Calculated properties

CaMgPb2P4 (P222_1, no. 17), periodic 2/2 multilayer by hybrid DFT (HSE06) → average distance from Ca to its 4 nearest neighbors 2.781 Å